DFT results

Compound & System & Method & Remark & Result \\
\hline
free-standing (001) slab of polar orthorhombic (Pca21) Hf$_{0.5}$Zr$_{0.5}$O$_{2}$ with 12 cation layers & bulk P$_{s}$ along c, interleaved Hf and Zr atomic layers, nothing adsorbed, faces named from the direction of P$_{s}$ as cut & r²SCAN+rVV10 & this method missed its lab check; the film left that phase as it relaxed, and what it became depends on the search & relaxation of the metal-layer spacing d_7,8 compared with the bulk crystal (first layer on the positive side of the polarization) 4.6 %; relaxation of the metal-layer spacing d_8,9 compared with the bulk crystal (first layer on the positive side of the polarization) 4.1 %; relaxation of the metal-layer spacing d_9,10 compared with the bulk crystal (first layer on the positive side of the polarization) 4.4 %; relaxation of the metal-layer spacing d_10,11 compared with the bulk crystal (first layer on the positive side of the polarization) 4.1 %; relaxation of the metal-layer spacing d_11,12 compared with the bulk crystal (first layer on the positive side of the polarization) 5.1 % \\
free-standing (101) slab of polar orthorhombic (Pca21) ZrO$_{2}$ with 8 cation layers & c-axis polarization, 1 NH$_{3}$ added to each side of the slab, in-plane cell area 37 Å² & r²SCAN+rVV10 & not checked against measurements; it may have no barrier to the lower form; only metastable & relaxation of the metal-layer spacing d_7,8 compared with the bulk crystal (first layer on the positive side of the polarization) -8.5 % \\
free-standing (101) slab of polar orthorhombic (Pca21) HfO$_{2}$ with 8 cation layers & clean slab at +3% equibiaxial strain, polar axis along [001] & r²SCAN+rVV10 & this method missed its lab check; it may have no barrier to the lower form; only metastable & relaxation of the metal-layer spacing d_7,8 compared with the bulk crystal (first layer on the positive side of the polarization) -7.8 % \\